DFT results

1. SrHfN2 (strontium hafnium nitride) (No. 129), lattice parameters set to SrTiN2 values: GGA-PBEsol (remark: doubtful: two programs disagree under PBEsol) calculated band gap E_g 1.21 eV
2. intermetallic LiAgAl2 (No. 123): r²SCAN calculated band gap E_g 0.00 eV
3. Cs4STe (No. 166): HSE06 calculated band gap E_g 2.58 eV
4. BeMgSn2Sb4 (beryllium magnesium tin antimonide) (No. 121): HSE06 calculated band gap E_g 0.28 eV
5. In4CdP4Se (No. 160): PBE0+SOC calculated band gap E_g 1.81 eV
6. Ni3Zn3Ga (R-3m): GGA-PBEsol calculated band gap E_g 0.00 eV
7. GaPSiS (No. 156): HSE06+D3(BJ) calculated band gap E_g 1.68 eV
8. Y4HfZrN6 (yttrium hafnium zirconium nitride) (No. 12): HSEsol+SOC calculated band gap E_g 0.00 eV